Task: estimate the r²SCAN result for Sn2Au7Ag3 (P2/m).
Answer: imaginary part of the dielectric constant due to interband transitions at 0.5 eV 128, imaginary part of the dielectric constant due to interband transitions at 0.75 eV 63, imaginary part of the dielectric constant due to interband transitions at 1 eV 34, imaginary part of the dielectric constant due to interband transitions at 1.25 eV 21, imaginary part of the dielectric constant due to interband transitions at 1.5 eV 14 and imaginary part of the dielectric constant due to interband transitions at 2 eV 8.2

Task: estimate the HSE06 result for TiTl2S3 (P2_1/m).
Answer: computed energy gap 1.0 eV

Task: estimate the r²SCAN result for ZrNi5 (P6/mmm).
Answer: CIE L* 84, CIE 1976 a* coordinate 0.00, CIE b* 5 and C*_ab 5

Q: What does HSE06 give for CuRb2Br5 (I4mm)?
A: The computed E_g^dir is 0.96 eV and the computed E_gap with SO coupling is 0.88 eV.